zirconium cobalt hydride (ZrCoH3) (Cmcm, #63), (010) facet / DFT (r2SCAN) / γ_surf 0.94 J m⁻²
rubidium indium selenide (Rb2In4Se7) (P31c, #159), (0001) facet / r2SCAN+rVV10 / γ_surf 0.23 J m⁻²
lanthanum samarium aluminum oxide (LaSmAl2O6) (Pmn21, #31), (010) facet / DFT (r2SCAN) / γ_surf 1.65 J m⁻²
YPS4 (I41/acd) / hybrid DFT (HSE06) / calculated energy band gap 3.23 eV
SmNiGa (Pnma), (101) surface / RPBE / ΔE_ads of undissociated N2 at the RPBE level -0.48 eV
bismuth indium fluoride (BiInF8) (C2/m, #12) / DD-RSH-CAM / calculated band gap energy E_g from DD-RSH-CAM 9.34 eV
Hf-Ta-W compound Hf2TaW3 (R-3m, #166), (01-12) facet / DFT (r2SCAN) / workfunction 3.82 eV
titanium gold nitride (Ti2AuN) (Cmcm, #63), (001) facet / DFT (r2SCAN) / γ_surf 1.78 J m⁻²
SrMgSbCl (P4/nmm, #129) / a search for surface states (r2SCAN+rVV10) (remark: may differ on a face or cut of like energy) / calculated in-gap extent of unoccupied surface states below the bulk CBM 0.00 eV / calculated extension of filled surface states into the gap from the valence band edge 0.14 eV / calculated total extent of surface states into the band gap 0.14 eV
barium iridium niobium oxide (Ba2IrNbO6) (Fm-3m, #225) / HSE06 with spin-orbit coupling / relative weight of the Rashba component in the HSE06 conduction-band-edge spin texture 0.00 % / valley splitting Δ_v of the valence band edge at the HSE06 level 0.000 meV / HSE06 lowest direct band gap minus fundamental band gap, both including spin–orbit coupling 0.06 eV
Mn-Ru-Ag compound Mn2RuAg (P4/mmm, #123), (001) facet, slab: large / RPBE / E_ads(H) from RPBE -0.36 eV / E_ads(N) from RPBE -1.14 eV / RPBE adsorption energy of H relative to that of N 0.78 eV
B4AsP3 (Pmn21) / r2SCAN+rVV10 / net magnetic moment μ 0.00 μB/atom
Ba2Pt3 (Cmce), (041) surface / r2SCAN+rVV10 / γ_surf 0.99 J m⁻²
Ge2Si (P42/ncm, #138) / r2SCAN+rVV10 / volume 22.4 Å3/atom
LiTa2O4N (Cmcm) / hybrid DFT (HSE06) / calculated direct band gap 3.98 eV
calcium indium niobium oxide (Ca2InNb3O10) (P21, #4) / DFT (r2SCAN) / volume 14.2 Å3/atom